Simulation summary

1. bare Ru(0001) versus methylated amorphous SiO2 (a model of SiOCH), with 2.8 Si-CH3 and 1.4 OH per nm², initial uptake of bis(ethylcyclopentadienyl)ruthenium after the inhibitor benzenethiol (100 Pa; a layer with a one-molecule gap in each cell wherever it stays), precursor at 10 Pa: transition-state theory on r2SCAN+rVV10 (no better than guessing on published processes) (remark: this method missed its lab check on sticking probabilities; first steps on ideal surfaces, not a film's selectivity; one patch of a glass that a learned potential made; the limits are for a further step that takes 1 s or no time; the slab may have a lower form; this approach missed its lab check on selectivity; uptake on Ru(0001) may be too high; uptake on SiOCH may be too high) lower limit of log10 of the uptake rate on Ru(0001) over that on SiOCH (150 °C) 18.8, upper limit of log10 of the uptake rate on Ru(0001) over that on SiOCH (150 °C) 22.8